First-principles data

r2SCAN + spin-orbit coupling run on Pd₄SrB [Pnma], r2SCAN-relaxed structure, b < a < c finished: ballistic conductance per unit area across the (111) plane = 0.325 ×10¹⁵ S/m²
HSE run on CsK2 [P63/mmc], r2SCAN structure finished: ballistic conductance per unit area across the (0001) plane = 0.202 ×10¹⁵ S/m², ballistic conductance per unit area across the (101̄0) plane = 0.191 ×10¹⁵ S/m², ballistic conductance per unit area across the (112̄0) plane = 0.191 ×10¹⁵ S/m², ballistic conductance per unit area across the (101̄1) plane = 0.202 ×10¹⁵ S/m²